DFT results

r2SCAN predicts that Sc3GaB5Al3N12 in P31m has an average volume per atom of 9 Å^3/atom.
MS2 predicts that cubic SnTiPbBaO6 in No. 216 has an average volume per atom of 13 Å^3/atom.
r2SCAN gives monoclinic CoNiB2 in No. 11 an average volume per atom of 8 Å^3/atom.
PET-OMAD-S+D3(BJ) (machine-learned potential) gives rhombohedral ordered Cd0.5Zn0.5S0.5Se0.5 in No. 160 an average volume per atom of 23 Å^3/atom.